Simulation summary

ReBr3 in R-3m was studied in r²SCAN+rVV10, where its CBM effective mass equals 26.00 m_e.
Within DFT-r2SCAN, SrCuIrO6 in C2, #5 is found to have a K/μ of 2.60, a vl of 4.70 km s⁻¹, a transverse wave speed cT of 2.37 km s⁻¹, an average speed of sound of 2.66 km s⁻¹, a Debye temperature (ΘD) of 332 K and a minimum lattice thermal conductivity κ_min of 0.92 W/mK.
Within DFT-r2SCAN, La5AuGe3 in P-62m, #189 is found to have a ΔHf of -0.84 eV atom⁻¹.
Ba2FeWO6 in Immm, #71 was studied in r²SCAN+U, where its rate of change of the band gap with pressure equals -38.0 meV/GPa, its calculated derivative of the band gap with respect to ln V equals 5.26 eV, its calculated hydrostatic deformation potential of the lowest direct gap (dE/d ln V) equals 5.26 eV, its relative change in magnetic moment per unit volumetric strain, (dM/M)/(dV/V) equals -0.02 and its modulus of hydrostatic compression equals 138 GPa.
Within DFT-r2SCAN, TaV4Sb4 in I4/m, #87 (remark: metallic, and in good metals electrons carry most of the heat) is found to have a K/μ of 1.15, a vl of 3.80 km s⁻¹, a transverse wave speed cT of 2.41 km s⁻¹, an average speed of sound of 2.65 km s⁻¹, a Debye temperature (ΘD) of 291 K and a minimum lattice thermal conductivity κ_min of 0.65 W/mK.
Within DFT-r2SCAN, Mg7Zr in I4/mmm, #139 is found to have an incompressibility of 46 GPa.
CaFeF5 in C2/c was studied in r²SCAN+U, where its calculated bandgap equals 3.65 eV.
Dy2Pd2Cd in P4/mbm, #127 was studied in DFT-r2SCAN, where its bandwidth of hyperbolic dispersion equals 0.00 eV and its average imaginary part of the interband relative permittivity (800–2500 nm) equals 43.
Ti3Co2Al in P4/mmm, #123 was studied in DFT-r2SCAN, where its V/N equals 14.3 Å³ per atom.
TlPbSCl in P3m1, #156 was studied in r²SCAN+rVV10, where its calculated bandgap equals 1.14 eV.
InHfTe2 in P-3m1, #164 was studied in r²SCAN+rVV10, where its ε″ (interband, 3 eV) equals 8.8 and its ε″ (interband, 5 eV) equals 12.
Zr6P2S in C2/m was studied in DFT-r2SCAN, where its unscreened intraband plasma energy equals 2.86 eV, its minimum Drude plasma frequency over polarization directions equals 2.60 eV, its ħω of the lowest plasmon equals 18.47 eV, its solar absorptance of an opaque sample equals 45 %, its daylight transmission at 10 nm thickness equals 25 % and its bandwidth of hyperbolic dispersion equals 0.00 eV.
Within DFT-r2SCAN, Sr2Gd2Ge2O in I4/mmm, #139 is found to have an unscreened plasma frequency of 1.40 eV, a r.m.s. Fermi speed of 4.80 ×10⁵ m/s, an electrical resistivity times electron MFP of 132 ×10⁻¹⁶ Ω m², a min. plasma freq. of 0.92 eV, a largest intraband plasma frequency of 1.59 eV and a best-axis ρλ of 109 ×10⁻¹⁶ Ω m².
Within DFT-r2SCAN, Ca2EuV2O8 in R-3m, #166 is found to have a V/N of 13.0 Å³ per atom.
Within DFT-r2SCAN, CuNbF6 in P-31c is found to have a conduction-band density-of-states effective mass of 12 m_e, a 300 K effective density of conduction-band states NC of 1e+21 cm^-3, a splitting between the lowest and second-lowest conduction bands of 0.00 eV, an effective hole mass of 8.9 m_e, a valence band DOS mass of 22 m_e and a hole effective density of states (Nv) at 300 K of 2.6e+21 cm^-3.
Within DFT-r2SCAN, Ba6SrMg5 in Immm, #71 is found to have a V/N of 44.5 Å³ per atom.
Hf3Ti3GaSb2 in P-62m, #189 was studied in DFT-r2SCAN, where its gallium 4p occupation number per atom equals 2.7, its occupied Ga 4p band centre relative to EF equals -2.39 eV, its antimony 5s occupation number per atom equals 1.4, its occupied Sb 5s band centre relative to EF equals -10.63 eV, its antimony 5p occupation number per atom equals 3.7 and its occupied Sb 5p band centre relative to EF equals -3.94 eV.
C10H10Cl4CuN2S in P-1, #2 was studied in r²SCAN+rVV10, where its conduction-band density-of-states effective mass equals 15 m_e, its 300 K effective density of conduction-band states NC equals 1.5e+21 cm^-3, its energy distance to the next-lowest conduction band with the same spin orientation equals 0.90 eV, its effective hole mass equals 42 m_e, its valence band DOS mass equals 14 m_e and its hole effective density of states (Nv) at 300 K equals 1.3e+21 cm^-3.
Na2ZrTeSe2 in C2/m was studied in r²SCAN+rVV10, where its zirconium 4d occupation number per atom equals 2.6, its tellurium 5s occupation number per atom equals 1.8, its VBM-referenced center of mass of the occupied Te 5s partial DOS equals -10.28 eV, its tellurium 5p occupation number per atom equals 4.9, its VBM-referenced center of mass of the occupied Te 5p partial DOS equals -1.70 eV and its selenium 4p occupation number per atom equals 4.8.
ScPd7Ge2 in I4/mmm, #139 was studied in DFT-r2SCAN, where its stiffness matrix element C11 equals 218 GPa, its stiffness matrix element C12 equals 140 GPa, its stiffness matrix element C13 equals 120 GPa, its stiffness matrix element C33 equals 225 GPa, its stiffness matrix element C44 equals 45.9 GPa and its stiffness matrix element C66 equals 81.8 GPa.
Eu2O2(CO3) in Cmcm, #63 was studied in DFT-r2SCAN, where its V/N equals 12.9 Å³ per atom.
Sc4Al3Ge in Pmm2 was studied in DFT-r2SCAN, where its electric field gradient Vzz at Ge equals -2.43 ×10²¹ V/m², its quadrupole asymmetry parameter for germanium equals 0.30, its Ge NQCC (absolute value) equals 11.5 MHz and its highest Ge NQR frequency equals 1.91 MHz.
Cs2AgSrF6 in I4/mmm was studied in DFT-r2SCAN, where its energy above hull (E_hull) equals 57 meV/atom, its cohesive energy of the solid equals 3.97 eV atom⁻¹ and its ρ_calc equals 4.89 g/cm^3.
Within r²SCAN shifted to the HSE06 gap, Cm(BF4)3 in P63/m, #176 is found to have a long-wavelength refractive index of 1.39, a clamped-ion dielectric permittivity ε(∞) of 1.92, a refractive index at 589 nm of 1.39, a long-wavelength birefringence of 0.001, a Δn at 589 nm of 0.002 and a Vd of 130.
Within DFT-r2SCAN, Sr2Mg6In3 in P-62m is found to have a volume-normalized absorption cross section of a small nanosphere in water (400–700 nm) of 19 μm²/μm³ and a volume-normalized absorption cross section of a small nanosphere in water (700–1350 nm) of 5.6 μm²/μm³.
V3Rh6Ga in P21/m, #11 was studied in DFT-r2SCAN, where its Fermi-level DOS projected onto V 3d orbitals (per eV per V atom) equals 0.63, its Fermi-level DOS projected onto Rh 4d orbitals (per eV per Rh atom) equals 0.49, its Fermi-level DOS projected onto Ga 4s orbitals (per eV per Ga atom) equals 0.015 and its Fermi-level DOS projected onto Ga 4p orbitals (per eV per Ga atom) equals 0.14.
Am6Mg7H26 in C2/m, #12 was studied in DFT-r2SCAN, where its V/N equals 11.1 Å³ per atom.
Within DFT-r2SCAN, CaZn in Pnma, #62 is found to have a V/N of 26.3 Å³ per atom.
Within DFT-r2SCAN, Ag2NiCr2Se6 in C2/m, #12 is found to have an average Bader charge of Ag of 0.46 e, an average Bader charge of Ni of 0.57 e, an average Bader charge of Cr of 1.25 e and an average Bader charge of Se of -0.66 e.
Within r²SCAN+U+rVV10, NaAgMnBr4 in Imma, #74 is found to have a Néel point of 1.3 K, a T_MFA of 3.3 K, a Weiss temperature θW of -10 K and a spin-wave bandwidth of 0.60 meV.
Within DFT-r2SCAN, K2Tl2MnO6 in C2/m is found to have an average Bader charge of K of 0.85 e, an average Bader charge of Tl of 1.52 e, an average Bader charge of Mn of 1.98 e and an average Bader charge of O of -1.12 e.
Within DFT-r2SCAN, LaZrNi2Ge2 in P-3m1 is found to have a ΔHf of -0.81 eV atom⁻¹.